Computed values

According to DFT (PBEsol), the (100) surface of HfNbTi2O8 (space group Cmmm) (9.9 Å film) has a work function of 4.37 eV.

According to HISS, the (001) surface of Fe2Pd5 (space group C2/c) (3.5 Å film) has a work function of 4.30 eV.

According to vdW-DF3-opt1, the (010) face of Pd6AuZn2 (space group Fmmm) (10.9-Å-thick slab) has a work function of 5.21 eV.

At the mBEEF level, a (110) film of La2AuCu (about 8 Å thick (on the ordered crystal's own axes), with Ag for the outermost Au) shows a work function of 2.99 eV.

At the DFT (r2SCAN) level, the (10-10) face of ZrNi3Ge2 (space group P63/mmc) (10.3-Å-thick slab) shows a work function of 4.68 eV.

According to r²SCAN+rVV10, an atomically thin sheet of InSbTe2 (space group P21/m) (2L) (remark: doubtful) has a work function of 4.01 eV.

Experiment gives HfN (Fm-3m) a work function of 3.7 eV. At the rev-vdW-DF2 level, the (10-10) face of HfN (space group P63/mmc) (8.1-Å-thick slab) shows a work function of 3.80 eV.

According to DFT (LDA), the (010) face of Cu2GeS2Se (space group Imm2) (22.4-Å-thick slab) has a work function of 4.74 eV.

At the BLYP level, the (110) face of Nb2WCrC2 (space group P4mm) (4.4-Å-thick slab) shows a work function of 3.70 eV.

According to AM05, the (11-20) surface of MgSc2Au4In (space group R-3m) (11.7 Å film) has a work function of 3.74 eV.

According to DFT (r2SCAN), a thin film exposing the (11-20) face of Ba2AuCu (thickness ~9 Å, Li replacing the outermost Au atoms) has a work function of 2.54 eV.

At the DFT (LDA) level, a thin film exposing the (100) face of V5GaAl2 (approximately 9 Å in thickness, {110}-oriented in the parent tetragonal frame, magnesium in place of the outermost aluminum) shows a work function of 4.40 eV.